* TlBiP2S6 (P21), (100) surface: r2SCAN+rVV10 surface energy 0.28 J/m2
* hexagonal Nb3Te4(21-30) surface (P63/m, #176): r2SCAN meta-GGA surface energy 0.61 J/m2
* Suzuki-type MgLi6Br8: r2SCAN meta-GGA net magnetic moment 0.00 μB/atom
* O3-NaCoO2 (R-3m), no spin: r2SCAN+U formation energy -1.53 eV/atom
* PrRhIn (P-62m): r2SCAN meta-GGA formation energy -0.78 eV/atom
* Li2Ta3N5 (C2/m): r2SCAN meta-GGA density 10.49 g/cm³, energy above competing phases 20 meV/atom, cohesive energy 6.39 eV/atom, states at Fermi level 0.15 per eV per atom
* cubic CoTcTi2 (Fm-3m, #225), pair: Co Tc: a learned potential, in random cells that it relaxed and DFT didn't ordering energy by a learned potential, in cells that it relaxed and DFT didn't 23 meV per atom
* cubic V2TiO7 (Pa-3, #205): HSE06 hybrid DFT formation energy -2.65 eV/atom
* trigonal Ba6N3Br2F (P-3m1, #164): HSE06 hybrid DFT calculated band gap 1.92 eV
* trigonal Fe4TaHf (P-3m1, #164): r2SCAN meta-GGA bulk modulus 169 GPa
* orthorhombic Pb2RbF5(121) surface (Immm, #71): r2SCAN+rVV10 surface energy 0.26 J/m2
* trigonal elemental sulfur (P3221, #154): diffusion Monte Carlo on cohesion (with LDA's fixed nodes) cohesive energy by diffusion Monte Carlo 2.79 eV per atom; vs experiment: S (Fddd): cohesive energy = 66.1 kcal/mol, or 2.87 eV per atom (0 K)
* cubic elpasolite cesium lanthanum lithium bromide: r2SCAN+rVV10 volume 35.0 Å³/atom
* trigonal WIn2Ba3O9 (P-3m1, #164): r2SCAN+rVV10 bulk modulus 148 GPa
* hexagonal Ga2Y(10-11) surface (P6/mmm, #191): r2SCAN meta-GGA work function 4.09 eV
* monoclinic LiH3As2O7 (C2/m, #12): r2SCAN meta-GGA calculated band gap 4.43 eV